Computed values

formula, symmetry, system, theory, remark, surface energy per unit area [J/m2]
BaMg₂RhH₈, P4₂/mmc, (103) slab, r2SCAN meta-GGA, -, 0.49
NaLa2RuO6, P21/c, (10-2) surface, r2SCAN meta-GGA, -, 1.06
Ga2AlAsSe3, Cm, (001) surface, r2SCAN+rVV10, -, 0.64
Ir₃Si₂, P-6m2, (11-24) slab, r2SCAN meta-GGA, -, 0.55
Ag₂HgSnSe₂S₂, Pc, (110) slab, r2SCAN+rVV10, -, 0.30
Cd₂Sn₂Sb₃P, C2, (31-1) slab, r2SCAN+rVV10, -, 0.55
BiIn2Se4I, Pnma, (102) surface, r2SCAN+rVV10, perhaps lowered by a distortion, 0.29
Mg₁₁Mn₂O₁₃, Immm, (011) slab, r2SCAN+U, may be polar, 1.37
Mg₂Sc₃CrS₈, R-3m, (11-23) slab, r2SCAN meta-GGA, -, 0.82
Ba₃SrSb₂O₉, P-1, (101) slab, r2SCAN meta-GGA, perhaps lowered by a distortion, 1.03
Mg3NbRh4, Pmmm, (112) surface, r2SCAN meta-GGA, -, 1.82
Co3N, P6322, (0001) surface, r2SCAN meta-GGA, -, 1.82